First-principles data

Task: estimate the DFT-LDA result for H2Se [P42nm].
Answer: reciprocal of the direction-averaged inverse hole effective mass 0.556 m₀

Task: estimate the LDA+U result for beta-manganese dioxide (-0.5% biaxial strain in the (001) plane).
Answer: net magnetic moment μ 0.00 Bohr magnetons per atom

Task: estimate the DFT (PBEsol) result for MgZn3O4 [Cm] (-0.5% uniaxial strain along [001]).
Answer: effective mass of electrons 0.20 m₀

Task: estimate the MACE-MPA-0 (machine-learned potential) result for a sheet of WSeTe (+1% uniaxial strain in its plane, at right angles to a shortest lattice vector).
Answer: strain energy 1.075 meV atom⁻¹ and uniaxial membrane stress (negative in compression) 1.014 N/m

Task: estimate the DFT (PBE) result for RuCo3Si8 [R-3m] (at 2.5 GPa).
Answer: unit cell dimension a 3.770 Å, lattice constant c 38.63 Å, crystallographic density D_x 5.265 g/cm^3, average nearest-neighbour interatomic distance 2.302 Å, shortest Si–neighbor distance in the first coordination shell 2.252 Å and distance from Si to its farthest first-shell neighbor 2.699 Å

Task: estimate the DFT-LDA result for a sheet of GaTe (gallium telluride) (on the lattice of GaSe).
Answer: electron affinity 3.67 eV

Q: What does DFT (PBEsol) give for LiTaO3 (lithium tantalate) [R-3c] (-2.25% uniaxial strain along [1-100])?
A: The lowest zone-centre optic mode frequency (negative when imaginary) is -175.1 cm⁻¹.

Task: estimate the DFT (PBEsol) result for Mg4HfSnO8 [C2/m].
Answer: calculated bandgap energy 3.05 eV